Simulation summary

* CsCuO2 [Cmcm, no. 63]: PBE enthalpy of formation -1.0 eV atom⁻¹
* ScTiFe4Si4 [Pmc2_1, no. 26]: r2SCAN enthalpy of formation -0.5 eV atom⁻¹
* KNaCoO3 [P21]: r2SCAN+U ρ 2.92 g/cc, energy relative to the most stable decomposition products 62 meV/atom
* Cs3BO3 [P6_3/m, no. 176]: PBE enthalpy of formation -1.9 eV atom⁻¹
* GdCuO2 [R-3m]: PBE shear elastic modulus 32 GPa, elastic modulus 88 GPa
* EuCuAs [P6_3/mmc, no. 194]: r2SCAN bulk elastic modulus 70 GPa
* TmPd3In2 [P-3m1, no. 164]: PBE (remark: 4f levels left out) calculated energy band gap 0.0 eV
* K4Ta3O8(OH)2 [Amm2, no. 38]: r2SCAN ρ 6.20 g/cc, energy relative to the most stable decomposition products 52 meV/atom, cohesive energy of the solid 5.66 eV atom⁻¹, DOS(EF) 0.16 per eV per atom
* Pd2Cu2Au5In3 [P4/mmm]: r2SCAN calculated energy band gap 0.0 eV
* BaMnF6 [R-3m]: r2SCAN+U ρ 4.61 g/cc [experiment: density 4.58 g/cm³ (BaGeF6 type, X-ray density)]
* RbScSiO4 [P31c, no. 159]: r2SCAN ε∞ (r2SCAN) 2.63
* Zr3Ru [Pm-3n, no. 223]: PBE volume per atom 20 A^3/atom
* NaCrV2O6 [C2/c, no. 15]: PBE volume per atom 12 A^3/atom
* Cs5CrS4 [P42/nmc]: PBE calculated energy band gap 0.3 eV
* LiBiO2 [Iba2, no. 45]: r2SCAN ρ 7.01 g/cc, cohesive energy of the solid 3.99 eV atom⁻¹
* K2Ti6O12S [C2/m, no. 12]: r2SCAN+rVV10 bulk elastic modulus 50 GPa